Calculated properties

reaction ScCp2* → Sc(Cp)* + (Cp)* on Sc/Si-terminated ScSi(010) (axes c < a < b) by r²SCAN+rVV10//rev-vdW-DF2 (remark: the same calculation in rev-vdW-DF2 missed its lab check; DFT didn't follow the whole path) => barrier height from the adsorbed reactant to the transition state 1.26 eV
zinc-blende GaP, gallium-site molybdenum, net spin 2 μB at charge +1 and 1 μB at charge 0 by DFT (r2SCAN) (remark: such barriers missed their lab check, and real ones can be far lower) => classical h⁺ capture barrier (CCD curve crossing, q_initial = 0) 1.41 eV, hole capture barrier from Marcus theory (initial charge state 0) 1.28 eV